compound & symmetry & case & functional & density of electronic states g(E) within roughly 0.4 eV on either side of the Fermi level [states/eV per atom] \\
\hline
tantalum silicide (TaSi$_2$) & P3$_1$12 & substitutional Hf impurity at the Ta site, 1 out of 9 & r²SCAN & 0.266 \\